Computed values

* In-Ga-Zn oxide (amorphous, 4:1:1 metal atomic ratio), In atom (with a share of the trapped electrons; neighbours O at 2.15, 2.18, 2.24, 2.27 and 2.30 Å; nearest metal In at 2.86 Å; 3.89 Å from the defect) at interstitial H (charge -1; as a hydroxyl; nearest metals Zn at 2.4 Å, In at 2.6 Å, In at 2.7 Å, In at 3.0 Å and In at 3.3 Å): r2SCAN (remark: such values missed their lab check, which had only other elements; a learned potential made the glass; metals trap two of the electrons, and in HSE06 such forms are almost never as stable as charge +1; includes a lasting rearrangement of the glass; the sign means little, as η is near 1) ¹¹⁵In C_Q 64 MHz, EFG tensor asymmetry 0.80
* a-In-Zn-O (cation ratio In:Zn = 5:1), In atom (bonded to 6 O at 2.15 to 2.33 Å), defect-free, quenched sample 6: r2SCAN (remark: such values missed their lab check, which had only other elements; a learned potential made the glass) ¹¹⁵In C_Q 91 MHz, EFG tensor asymmetry 0.71
* amorphous In-Ga-Zn oxide (In:Ga:Zn = 2:1:3), In atom (bonded to 5 O; 3.19 Å from the defect) at an O vacancy (charge +2; the missing O was bonded to 2 In and 1 Zn; nearest metals Zn at 2.3 Å, In at 2.3 Å, In at 2.8 Å, In at 3.1 Å and In at 3.2 Å): HSE06 on r2SCAN geometries (remark: such values missed their lab check, which had only other elements; a learned potential made the glass) ¹¹⁵In C_Q -266 MHz
* a-In-Zn-O (cation ratio In:Zn = 2:1), In atom (bonded to 6 O; to 5 O without the defect; 3.44 Å from the defect) at an O vacancy holding two H (charge 0; as two H on metals; the missing O was bonded to 1 In and 2 Zn; nearest metals Zn at 2.0 Å, In at 2.1 Å, Zn at 2.3 Å, In at 3.4 Å and In at 3.4 Å): r2SCAN (remark: such values missed their lab check, which had only other elements; a learned potential made the glass) ¹¹⁵In C_Q -260 MHz, EFG tensor asymmetry 0.49
* a-In2O3, In atom (bonded to 6 O; 2.48 Å from the defect) at an O vacancy holding one H (charge +1; as H on metal; the missing O was bonded to 4 In; nearest metals In at 2.0 Å, In at 2.4 Å, In at 2.5 Å, In at 2.6 Å and In at 3.4 Å): r2SCAN (remark: such values missed their lab check, which had only other elements; a learned potential made the glass) ¹¹⁵In C_Q 322 MHz, EFG tensor asymmetry 0.72
* a-In-Ga-O (cation ratio In:Ga = 1:2), In atom (bonded to 5 O at 2.06 to 2.19 Å), defect-free, quenched sample 5: r2SCAN (remark: such values missed their lab check, which had only other elements; a learned potential made the glass) ¹¹⁵In C_Q -170 MHz, EFG tensor asymmetry 0.73
* In-Ga-Zn oxide (amorphous, 10:1:1 metal atomic ratio), In atom (bonded to 5 O at 2.02 to 2.15 Å), defect-free, quenched sample 7: r2SCAN (remark: such values missed their lab check, which had only other elements; a learned potential made the glass) ¹¹⁵In C_Q 271 MHz, EFG tensor asymmetry 0.34
* In-Ga-Zn oxide (amorphous, 3:1:2 metal atomic ratio), In atom (bonded to 6 O; 3.81 Å from the defect) at interstitial H (charge +1; as a hydroxyl; nearest metals In at 2.5 Å, Ga at 2.5 Å, In at 2.6 Å, In at 2.7 Å and Zn at 2.8 Å): r2SCAN (remark: such values missed their lab check, which had only other elements; a learned potential made the glass) ¹¹⁵In C_Q 276 MHz, EFG tensor asymmetry 0.86
* a-In-Ga-O (cation ratio In:Ga = 3:1), In atom (bonded to 6 O; 3.98 Å from the defect) at interstitial H (charge -1; as H on metal; nearest metals Ga at 1.6 Å, Ga at 2.9 Å, In at 2.9 Å, In at 3.0 Å and Ga at 3.2 Å): LAK on r2SCAN geometries (remark: such values missed their lab check, which had only other elements; a learned potential made the glass; usually not the lowest form at this charge) ¹¹⁵In C_Q -173 MHz
* a-In-Ga-O (cation ratio In:Ga = 2:1), In atom (bonded to 6 O at 2.13 to 2.33 Å), defect-free, quenched sample 3: HSE06 on r2SCAN geometries (remark: such values missed their lab check, which had only other elements; a learned potential made the glass) ¹¹⁵In C_Q 152 MHz
* In-Ga-Zn oxide (amorphous, 3:2:1 metal atomic ratio), In atom (bonded to 4 O at 2.04 to 2.12 Å), defect-free, quenched sample 5: HSE06 on r2SCAN geometries (remark: such values missed their lab check, which had only other elements; a learned potential made the glass) ¹¹⁵In C_Q -257 MHz
* a-In-Ga-O (cation ratio In:Ga = 1:1), In atom (bonded to 5 O; 3.79 Å from the defect) at interstitial H (charge -1; as H on metal; nearest metals Ga at 1.5 Å, Ga at 1.7 Å, Ga at 2.9 Å, In at 3.0 Å and In at 3.3 Å): r2SCAN (remark: such values missed their lab check, which had only other elements; a learned potential made the glass; usually not the lowest form at this charge) ¹¹⁵In C_Q 160 MHz, EFG tensor asymmetry 0.33
* amorphous In-Zn oxide (In:Zn = 1:1), In atom (bonded to 5 O; 2.09 Å from the defect) at an O vacancy (charge +2; the missing O was bonded to 1 In and 2 Zn; nearest metals Zn at 2.0 Å, In at 2.1 Å, Zn at 2.4 Å, Zn at 3.4 Å and Zn at 3.4 Å): LAK on r2SCAN geometries (remark: such values missed their lab check, which had only other elements; a learned potential made the glass; includes a lasting rearrangement of the glass) ¹¹⁵In C_Q -201 MHz
* a-In-Zn-O (cation ratio In:Zn = 1:2), In atom (bonded to 6 O at 2.09 to 2.32 Å), defect-free, quenched sample 5: r2SCAN (remark: such values missed their lab check, which had only other elements; a learned potential made the glass) ¹¹⁵In C_Q -224 MHz, EFG tensor asymmetry 0.56
* a-InGaZnO4 (cooling rate 3 K/ps), In atom (bonded to 6 O at 2.10 to 2.55 Å), defect-free, quenched sample 6: r2SCAN (remark: such values missed their lab check, which had only other elements; a learned potential made the glass; the sign means little, as η is near 1) ¹¹⁵In C_Q -249 MHz, EFG tensor asymmetry 1